Simulation summary

r²SCAN gives YbPt2Si2 in P4/nmm a net magnetic moment μ of 0.0 μ_B/atom. r²SCAN gives ScPt4Ga in P4/mmm a shear elastic modulus of 83.3 GPa and a tensile modulus of 221 GPa. r²SCAN gives Ag2RuO4 in Fd-3m a net magnetic moment μ of 0.0 μ_B/atom. r²SCAN gives Tl2Mn3Se4 in P42/mcm a maximum local magnetic moment of 4.18 Bohr magnetons, a magnetization of 0.00 T and an energy of the lowest non-ferromagnetic order relative to the ferromagnetic state of -324 meV per magnetic atom. r²SCAN predicts that LiSnF3 in R3m has a theoretical lowest direct bandgap of 4.47 eV. r²SCAN gives Sr2GdPd4As4 in Pmmm a mass density of 7.63 g/cm^3, a formation energy ΔE_cp relative to the most competing phases of 32 meV/atom, an E_coh of 4.23 eV per atom and an electronic density of states at the Fermi level N(E_F) of 0.26 per eV per atom. r²SCAN gives Rb2OsO4 in I4/mmm a maximum local magnetic moment of 0.47 Bohr magnetons, a magnetization of 0.14 T, an unsigned degree of spin polarisation at E_F of 77 % and an energy of the lowest non-ferromagnetic order relative to the ferromagnetic state of 0.0 meV per magnetic atom. r²SCAN gives Fe3Co3AsP2 in Imm2 a V/N of 13 A^3/atom.